With DFT (r2SCAN), we obtain for tetragonal Y₃Pd₁₂Cu in P4/mmm, tetragonal an energy of formation of -0.66 eV/atom.
With DFT (r2SCAN), we obtain for Pd8Al2Te in C2/m a mean Bader charge (Pd) of -0.53 e, a mean Bader charge (Al) of 1.97 e and a mean Bader charge (Te) of 0.29 e.
With r2SCAN+rVV10 shifted to the HSE06 gap, we obtain for tetragonal RbK₄CuO₂Se in P4/mmm, tetragonal a refractive index at long wavelengths of 1.75, an electronic permittivity of 3.07, a refractive index at 589 nm of 1.82, a birefringence at long wavelengths of 0.031, a birefringence at 589 nm of 0.039 and an onset of direct absorption at 1 per μm of 3.02 eV.
When NiF2 (P42/mnm) is measured, the bulk modulus is 119.75 GPa (298 K, isothermal). Calculations on PdF2-type NiF₂ in Pa3̄, cubic with r2SCAN+U yield a bulk modulus of 140 GPa.
Calculations on cubic SrCaAuSb in F4̄3m, cubic with r2SCAN+rVV10 yield a mean Bader basin volume (Sr) of 19.0 Å³, a mean Bader basin volume (Ca) of 15.1 Å³, a mean Bader basin volume (Au) of 35.0 Å³ and a mean Bader basin volume (Sb) of 42.7 Å³.
With r2SCAN+rVV10, we obtain for C14H20O6 in P-1 a bulk over shear modulus of 2.51, a longitudinal sound speed of 3.62 km/s, a transverse sound speed of 1.85 km/s, a mean sound speed of 2.07 km/s, a Debye temperature of 299 K and a minimum lattice thermal conductivity of 0.96 W/(m K).
With r2SCAN+rVV10, we obtain for hexagonal VS₂ in P6₃/mmc, hexagonal an energy of formation of -1.04 eV/atom.
Calculations on CuGa in Pnma with DFT (r2SCAN) yield a mean Bader basin volume (Cu) of 13.3 Å³ and a mean Bader basin volume (Ga) of 14.7 Å³.
Calculations on tetragonal ScHfIn₆ in P4/mmm, tetragonal with DFT (r2SCAN) yield a width of hyperbolic range of 0.00 eV and a mean interband ε2 from 800 to 2500 nm of 38.
Calculations on trigonal NaPtPuO₆ in P3̄1c, trigonal with hybrid DFT (HSE06) yield a calculated least direct gap of 2.14 eV.
Calculations on monoclinic Y₆C₂AsS₃ in C2/m, monoclinic with DFT (r2SCAN) yield a shear modulus of 70.9 GPa, a Young's modulus of 172 GPa, a Poisson ratio of 0.21, a density of 4.94 g/cm³, a hydrostatic bulk modulus of 99.2 GPa and a universal anisotropy index of 0.20.
Calculations on Ba6Pt2NBr3 in C2/m with r2SCAN+rVV10 yield a mean Bader charge (Ba) of 1.28 e, a mean Bader charge (Pt) of -1.62 e, a mean Bader charge (N) of -1.85 e and a mean Bader charge (Br) of -0.86 e.
Calculations on triclinic C₄H₁₈N₂O₉P₂Zn in P1̄, triclinic with r2SCAN+rVV10 yield an elastic constant (C11) of 42.2 GPa, an elastic constant (C12) of 18.2 GPa, an elastic constant (C13) of 22.9 GPa, an elastic constant (C22) of 51.4 GPa, an elastic constant (C23) of 15.6 GPa and an elastic constant (C33) of 50.7 GPa.
With DFT (r2SCAN), we obtain for orthorhombic IrGe₂ in Cmce, orthorhombic an electrons per atom (filled shells, Ir 5d) of 8.0, a band centre from the Fermi level (filled shells, Ir 5d) of -3.31 eV, an electrons per atom (filled shells, Ge 4s) of 1.4, a band centre from the Fermi level (filled shells, Ge 4s) of -8.86 eV, an electrons per atom (filled shells, Ge 4p) of 2.6 and a band centre from the Fermi level (filled shells, Ge 4p) of -4.14 eV.
With DFT (r2SCAN), we obtain for orthorhombic Nb₃Mo₂Ir in Cmmm, orthorhombic an elastic constant (C11) of 359 GPa, an elastic constant (C12) of 202 GPa, an elastic constant (C13) of 166 GPa, an elastic constant (C22) of 368 GPa, an elastic constant (C23) of 160 GPa and an elastic constant (C33) of 389 GPa.
With DFT (r2SCAN), we obtain for orthorhombic BaPd in Cmcm, orthorhombic an interband ε2 (3 eV) of 12 and an interband ε2 (5 eV) of 3.7.